First-principles data

| Formula | Symmetry | Theory | Result |
|---|---|---|---|
| Cu2Rb2SnTe4 | C2/c | r²SCAN | density ρ 5.13 g/cm3; formation energy ΔE_cp relative to the most competing phases 29 meV per atom; E_coh 2.98 eV per atom |
| Zr2O | P312 | r²SCAN | density ρ 6.86 g/cm3; formation energy ΔE_cp relative to the most competing phases 28 meV per atom; E_coh 6.70 eV per atom; DOS(E_F) 0.39 per eV per atom |
| OZr3 | R-3c | r²SCAN | density ρ 6.70 g/cm3; formation energy ΔE_cp relative to the most competing phases -13 meV per atom; DOS(E_F) 0.34 per eV per atom |
| CHg2Th3 | Pmmn | PBEsol | density ρ 12.72 g/cm3; formation energy ΔE_cp relative to the most competing phases -13 meV per atom; DOS(E_F) 0.65 per eV per atom |
| N2Sr3 | Ia-3 | r2SCAN+rVV10 | density ρ 4.25 g/cm3; formation energy ΔE_cp relative to the most competing phases 14 meV per atom; E_coh 3.80 eV per atom |
| C2TaZr2 | C2/c | r²SCAN | density ρ 8.71 g/cm3; E_coh 7.73 eV per atom; DOS(E_F) 0.32 per eV per atom |
| BaF6Mg2 | Pnma | r²SCAN | density ρ 4.05 g/cm3; formation energy ΔE_cp relative to the most competing phases 25 meV per atom; E_coh 5.13 eV per atom |
| GeIr2Mg2 | C2/c | r²SCAN | density ρ 9.53 g/cm3; formation energy ΔE_cp relative to the most competing phases 5 meV per atom; E_coh 4.78 eV per atom; DOS(E_F) 0.15 per eV per atom |